Simulation summary

NiTe2Y [P2/m] | r2SCAN+rVV10 | electric field gradient V_zz at Ni 5.17 ×10²¹ V/m² | electric field gradient asymmetry η at the nickel nucleus 0.25 | absolute value of eQV_zz/h at the nickel nucleus 20.2 MHz | position of the highest-frequency peak in the nickel NQR spectrum 10.2 MHz
Al4Co2Mn [R-3m] | DFT-r2SCAN | electric field gradient V_zz at Mn 0.11 ×10²¹ V/m² | electric field gradient asymmetry η at the manganese nucleus 0.00 | absolute value of eQV_zz/h at the manganese nucleus 0.891 MHz | position of the highest-frequency peak in the manganese NQR spectrum 0.267 MHz | electric field gradient V_zz at Co 1.06 ×10²¹ V/m² | electric field gradient asymmetry η at the cobalt nucleus 0.00
Br2IMn [Cm] | r2SCAN+U+rVV10 | electric field gradient V_zz at Mn -1.55 ×10²¹ V/m² | electric field gradient asymmetry η at the manganese nucleus 0.57 | absolute value of eQV_zz/h at the manganese nucleus 12.3 MHz | position of the highest-frequency peak in the manganese NQR spectrum 3.51 MHz | electric field gradient V_zz at I -47.5 ×10²¹ V/m² | electric field gradient asymmetry η at the iodine nucleus 0.41
Y3Co4Ge13 [Pm-3n] | DFT-r2SCAN | electric field gradient V_zz at Y 6.10 ×10²¹ V/m² | electric field gradient asymmetry η at the yttrium nucleus 0.00 | electric field gradient V_zz at Co 1.90 ×10²¹ V/m² | electric field gradient asymmetry η at the cobalt nucleus 0.00 | absolute value of eQV_zz/h at the cobalt nucleus 19.3 MHz | position of the highest-frequency peak in the cobalt NQR spectrum 4.13 MHz
Al10PrRu2 [Cmcm] | DFT-r2SCAN | electric field gradient V_zz at Ru 2.32 ×10²¹ V/m² | electric field gradient asymmetry η at the ruthenium nucleus 0.24 | absolute value of eQV_zz/h at the ruthenium nucleus 25.8 MHz | position of the highest-frequency peak in the ruthenium NQR spectrum 7.65 MHz
Li4Pu3S8Zr [R-3m] | DFT-r2SCAN | electric field gradient V_zz at Zr -1.29 ×10²¹ V/m² | electric field gradient asymmetry η at the zirconium nucleus 0.00 | absolute value of eQV_zz/h at the zirconium nucleus 5.49 MHz | position of the highest-frequency peak in the zirconium NQR spectrum 1.65 MHz
Cl6CsIn2K3 [C2/m] | r2SCAN+rVV10 | electric field gradient V_zz at Cs -5.34 ×10²¹ V/m² | electric field gradient asymmetry η at the cesium nucleus 0.30 | absolute value of eQV_zz/h at the cesium nucleus 0.443 MHz | position of the highest-frequency peak in the cesium NQR spectrum 0.094 MHz | electric field gradient V_zz at In -2.03 ×10²¹ V/m² | electric field gradient asymmetry η at the indium nucleus 0.24
Cu2ZnF6 [Pnnm] | r2SCAN+U | electric field gradient V_zz at Cu -24.1 ×10²¹ V/m² | electric field gradient asymmetry η at the copper nucleus 0.03 | absolute value of eQV_zz/h at the copper nucleus 128 MHz | position of the highest-frequency peak in the copper NQR spectrum 64.0 MHz | electric field gradient V_zz at Zn 4.25 ×10²¹ V/m² | electric field gradient asymmetry η at the zinc nucleus 0.02